{"formula": "Cu2BeGeSe4", "sg": "No. 121", "xc": "r²SCAN", "density [g/cm³]": 5.36, "energy above the convex hull of competing phases [meV/atom]": 36, "crystal binding energy relative to isolated atoms [eV atom⁻¹]": 3.63}